NaCrTe2 in R-3m, No. 166 | PET-OMat-S (machine-learned potential) (remark: without LO-TO splitting) | highest zone-center phonon frequency 257 cm-1
GeSiC in Ima2, at 4.5 GPa | DFT (LDA) | calculated band gap 0.00 eV
NpN2 in Fm-3m, No. 225 | DFT-PBEsol | elastic constant C12 145.6 GPa | elastic constant C44 73.96 GPa | largest spin moment on one atom 1.067 μB | Poisson's ratio (Hill average) 0.323 | longitudinal speed of sound in a polycrystal 5.640 km/s | transverse speed of sound in a polycrystal 2.884 km/s
zinc-blende MgSe in F-43m | DFT (LDA) | volume 25.9 Å³/atom
Cr4Cu2CN in Pmm2, No. 25, uniaxially strained by +0.75% along [001] | DFT-PBEsol (remark: doubtful) | longest distance from C to its first shell of neighbours 1.975 Å | mean transverse strain -0.138 %
CsRb3Pt2Sb4 in Amm2 | TASK | calculated smallest direct gap 1.326 eV
Sr2Ga2Bi in Cmmm, No. 65 | DFT-PBEsol | density of states within about 0.2 eV of the Fermi level 0.584 states/eV per atom
Sb4Ta2O11 in P-1, No. 2, -1.5% (001) biaxial strain | DFT-PBEsol | energy relative to the unstrained cell 4.732 meV/atom | mean in-plane stress, positive in tension -3.449 GPa
AgZn2GaO4 in I-42m, at 8 GPa | MS0 | calculated band gap 0.24 eV
TaRe3Se6Te2 in P-6m2 | r2SCAN+D3(BJ) | density of states within about 0.4 eV of the Fermi level 0.555 states/eV per atom | spin polarisation near the Fermi level 34.00 % | largest spin moment on one atom 0.828 μB
ordered HfGa0.5Al1.5 in R-3m, No. 166 | AM05 | volume 16.7 Å³/atom
YInCl6 in C2/c, No. 15 | MACE-MPA-0+D3(BJ) (machine-learned potential) | volume 28.6 Å³/atom